tetragonal RbK2OCl (space group P4/mbm, No. 127); DFT (LDA); computed band gap: 0.77 eV
CaCuAl4Ge2 (space group R-3m); DFT-PBEsol; lowest optical phonon at the zone centre (negative if imaginary): 82.44 cm⁻¹
rhombohedral Al7P2As3Sb2 (space group R3m, No. 160); PET-MAD-S 1.6 (machine-learned potential); volume: 24.0 Å³/atom
AgGa3As2Se2 (space group P-4m2), on the lattice of AgAl3As2Se2; r²SCAN0; computed band gap: 1.83 eV